DFT results

Calculations on a surface Ir atom (bonded to 9 Ir, and to Ga of the adsorbate; level with the adsorbate-free surface's top heavy atom; one of 3 alike) beside reacted GaMe3 (split into CH3Ga (on Ir) and 2 × CH3 (on Ir)) on bare Ir(111) (coverage 0.98 per nm²) with RPBE ΔSCF on r²SCAN+rVV10 geometries (remark: its lab check passed, but had no case like this; other products may be lower) yield a core-level Ir 4f7/2 binding energy (from the Fermi level, calibrated to one measured line) of 60.31 eV and a core-level Ir 4f7/2 binding-energy shift (relative to the substrate's own line) of -0.50 eV.